[HSE06] lithium oxide (P42/mnm), starting from orthorhombic Pnnm: calculated Eg (direct) = 5.100 eV
[PBEsol] MnAlTe (F-43m) (remark: not the ground state): ρ_calc = 5.297 g/cm^3, average distance from each atom to its closest neighbor = 2.773 angstrom, length of lattice vector a = 6.405 angstrom, mean distance d_avg of the 8 nearest atoms from the Al site = 2.773 angstrom